Calculated properties

Formula & Symmetry & System & Theory & Result \\
\hline
orthorhombic BCKN & Ima2 & - & r²SCAN+rVV10 & formation enthalpy -0.2 eV atom⁻¹ \\
rhombohedral PSScZr & R3m & - & r2SCAN & crystal density 4.51 g/cc; atomization energy per atom 5.79 eV atom⁻¹; DOS(E$_F$) 0.455 per eV per atom \\
hexagonal YPtSb (yttrium platinum antimonide) & P6$_3$mc & - & r2SCAN & crystal density 9.99 g/cc; E$_{compound}$ − E$_{competing}$ phases 113 meV/atom; atomization energy per atom 5.35 eV atom⁻¹; DOS(E$_F$) 0.09 per eV per atom \\
orthorhombic AgO$_3$P & P2$_1$2$_1$2$_1$ & no spin & r²SCAN+rVV10 & crystal density 4.84 g/cc; atomization energy per atom 4.76 eV atom⁻¹ \\
cubic ScTiRhPd intermetallic & F$\bar{4}$3m & - & isotropic Eliashberg theory in PBEsol & superconducting transition temperature from isotropic Eliashberg theory 6.4 K \\
cubic CaLuPd$_2$ intermetallic & Fm$\bar{3}$m & - & PBEsol & crystal density 8.92 g/cc; DOS(E$_F$) 0.48 per eV per atom \\
KSnH3 & R3m & wavelength: 1064 & crystal optics for second-harmonic generation (r²SCAN+rVV10's bands, shifted to HSE06's gap) & optical birefringence at 1064 nm 0.058; shortest phase-matched second-harmonic wavelength 665 nm \\
Cd2SbSe2I3 & R3m & - & r2SCAN & optical permittivity ε$_{opt}$ 8.02; frequency of the lowest-lying optic mode at the zone centre 10 1/cm; top of the phonon spectrum at Γ with the LO–TO correction applied 188 1/cm; average polar-mode frequency ⟨ω⟩ 35 1/cm \\